{"formula": "Si", "sg": "Fd-3m", "case": "interstitial He at the Frank partial of interstitial type, Burgers vector 1/3⟨111⟩, line along ⟨110⟩, fault plane (111), core structure: 5/7 ring, with every atom fourfold, one defect per 15.4 Å of line", "xc": "DFT-r2SCAN", "remark": "this method missed its lab check", "binding energy to the dislocation (positive if they attract, Fermi level 0.16 eV above the valence band) [eV]": 0.39, "binding energy to the dislocation (positive if they attract, Fermi level 0.42 eV above the valence band) [eV]": 0.39}
{"formula": "hexagonal SiC (silicon carbide)", "sg": "P6_3mc", "case": "P substituting for Si at an a-type threading edge dislocation (TED), 4H stacking, [0001] line with b = 1/3⟨11-20⟩, glide on (1-100), lowest-energy reconstruction found for the core, single defect per 10.1 Å length of dislocation", "xc": "HSE06 on r2SCAN geometries", "remark": "the same calculation in r2SCAN missed its lab check in Si; may not be converged with the cell's size; a better reconstructed core would probably bind less", "binding energy to the dislocation (positive if they attract, Fermi level at mid-gap, charge 0 at the core and +1 in the bulk) [eV]": 1.10, "binding energy to the dislocation (positive if they attract, charge +1) [eV]": 1.05}